wurtzite GaN (space group P6$_{3}$mc, hexagonal), P at the N position neighboring Ca at the Ga position, charge 0, spin 1/2, about C3v symmetry
functional: r²SCAN on HSE06 geometries
net spin on all the Ca atoms: 0.08 electrons
net spin on all the Ga atoms: 0.01 electrons
net spin on all the N atoms: 0.31 electrons
net spin on all the P atoms: 0.59 electrons